DFT results

With r²SCAN+rVV10, we obtain for a free-standing (101) film of 6 cation layers cut from tetragonal (P42/nmc) ZrO2 (indexed on a 3.6 × 3.6 × 5.2 Å cell, bare, doped with 1 N for O and 1 F for O per 45 Å² cell, dopants in the outermost cation layer) (remark: not checked against measurements; the k-mesh can miss a band edge) an ionisation energy (face near the dopants) of 6.85 eV, an ionisation energy (far face) of 7.09 eV, an electron affinity (face near the dopants) of 2.69 eV, an electron affinity (far face) of 2.93 eV and a calculated band gap (counting any surface states) of 4.2 eV.